DFT results

Crystal & Space group & System & Functional & Remark & Result \\
\hline
LaRuGeSi2 & I4mm & - & HSE06 hybrid DFT & - & D(E) averaged from about 0.4 eV below to about 0.4 eV above E_F 0.294 states/eV per atom \\
SrOs2O6(10-11) & P-31m, no. 162 & 10.2 Å film & MACE-MPA-0+D3(BJ) (machine-learned potential) & - & surface energy 1.00 J m-2 \\
potassium pentavanadate (K3V5O14) & P31m, no. 157 & point defect N_O (site 1 of 4), 1 in 28 & GGA-PBEsol & - & net spin magnetic moment per cell 1 Bohr magnetons; largest local magnetic moment (spin contribution) 0.551 Bohr magnetons \\
Sn6SiGe3 & R3m, no. 160 & - & GGA-PBEsol & - & formation energy from the elements 0.06 eV per atom \\
SrTiP2O8 & C2/c, no. 15 & point defect As_P, 1 in 8 & PET-OMat-S (machine-learned potential) & - & ΔE_sub 4.14 eV \\
CV2 & Pbcn & (110) surface, 7.1 Å film & HSEsol & doubtful: it includes the strain energy of another functional's geometry & surface energy 3.57 J m-2 \\
Ga8Se5S3 & P3m1, no. 156 & point defect Si_Ga (site 3 of 8), 4.17% Si & HSE06 hybrid DFT & - & largest local magnetic moment (spin contribution) 0.043 Bohr magnetons \\
IrCuO4 & I41md & - & MACE-MPA-0 (machine-learned potential) & - & frequency of the lowest Γ-point optical mode (negative values denote imaginary frequencies) 84.94 cm^-1 \\
MnHgTe2(11-20) & R-3m, no. 166 & 7.6 Å film & HSEsol & - & largest local magnetic moment (spin contribution) 4.207 Bohr magnetons \\
Y2CuGa(110) & P4/mmm, no. 123 & 9.7 Å film & GGA-PBEsol & - & D(E) averaged from about 0.2 eV below to about 0.2 eV above E_F 0.816 states/eV per atom \\
Mg8In3 & C2/m, no. 12 & - & GGA-PBEsol & - & formation energy from the elements -0.09 eV per atom \\
Ti2Ru3Sb2 & R3m, no. 160 & point defect Bi_Sb (11-fold site), 1 in 14 & r²SCAN+rVV10 & - & ΔE_sub 1.12 eV \\